Calculated properties

1. α-cristobalite SiO2(101) with 4.9 single silanols per nm², band of the O-H stretch of weakly hydrogen-bonded OH bonded to Si (one mode per cell) at the reacting site after the step Ga-O-H* + HfCl4 → Ga-O-HfCl3* + HCl (earlier: GaMe3 binds at O-H and loses Me as CH4, then H2O replaces the grafted group's Me with OH, releasing CH4 (twice)), 1.6 nm² cell: rev-vdW-DF2 (remark: the product may have lower forms) bond length averaged over the stretching bonds 0.978 Å
2. pristine Ru(0001), band of the C-H stretch of CH3 bonded to Ru and Si (the lower in wavenumber of 2 such; 2 modes per cell) at the reacting site after the step SiHMe3 → SiMe3* + H*, simulation cell of 1.0 nm²: rev-vdW-DF2 (remark: the product may have lower forms) bond length averaged over the stretching bonds 1.137 Å
3. Si0.5Ge0.5(100) with OH on the Si atom and H on the Ge atom of every dimer, alternating sides along the row, band of the symmetric Hf-Cl stretch of Cl bonded to Hf (one mode per cell) at the reacting site after the step O-H* + HfCl4 → O-HfCl3* + HCl, simulation cell of 1.2 nm²: GGA-PBEsol (remark: one random arrangement of the alloy; the product may have lower forms) bond length averaged over the stretching bonds 2.326 Å
4. pristine Co(0001), band of the antisymmetric Mo-Cl stretch of Cl bonded to Co and Mo (one mode per cell) at the reacting site after the step MoOCl4 → MoOCl3* + Cl*, simulation cell of 0.8 nm²: r2SCAN+rVV10 (remark: the product may have lower forms) bond length averaged over the stretching bonds 2.371 Å, Cartesian IFC between the bonded atoms in the bond direction 7.9 eV/Å²
5. amorphous HfO2 surface carrying 6.7 × 10¹⁴ OH/cm², band of the O-H stretch of OH bonded to two Hf (the lower in wavenumber of 2 such; one mode per cell) at the reacting site after the step O-HfCl3* + H2O → O-HfCl2(OH)* + HCl (earlier: HfCl4 binds at O-H and loses Cl as HCl), simulation cell of 1.2 nm²: rev-vdW-DF2 (remark: one small patch, and a learned potential made the glass; the product may have lower forms) bond length averaged over the stretching bonds 0.979 Å
6. surface-hydroxylated α-Al2O3(0001) with bridge-bonded OH at an areal density of 15.3 nm⁻², band of the O-H stretch of hydrogen-bonded OH bonded to two Al (mixed with the O-H stretch of weakly hydrogen-bonded OH bonded to two Al; one mode per cell) at the reacting site after the step O-H* + SiH2Cl2 → O-SiH2Cl* + HCl, simulation cell of 1.4 nm²: GGA-PBEsol (remark: the product may have lower forms) bond length averaged over the stretching bonds 0.973 Å
7. hydroxylated MgO(111), bridging OH density 13.1/nm², band of the C-H stretch of CH3 bonded to N (the 3rd highest in wavenumber of 3 such; 6 modes per cell) at the reacting site after the step O-H* + Hf(NMe2)4 → O-Hf(NMe2)3* + HNMe2, simulation cell of 0.9 nm²: rev-vdW-DF2 (remark: the product may have lower forms) bond length averaged over the stretching bonds 1.118 Å
8. Si(001)-2×1 with the top layer replaced by Ge, clean elsewhere, band of the symmetric Si-H stretch of SiH2 bonded to two Ge (one mode per cell) at the reacting site before the step SiH2* → SiH* + H* (bridging neighbouring atoms of two dimers in one row (Ge and Ge)), simulation cell of 2.4 nm²: GGA-PBEsol bond length averaged over the stretching bonds 1.509 Å